Computed values

Formula; Case; Theory; Remark; C_Q(⁷¹Ga) [MHz]
amorphous InGaZnO4 (cooled at 3 K/ps); Ga atom (bonded to 4 O at 1.81 to 1.85 Å), defect-free, quenched sample 8; LAK on r2SCAN geometries; "such values missed their lab check; a learned potential made the glass; the sign means little, as η is near 1"; 8.6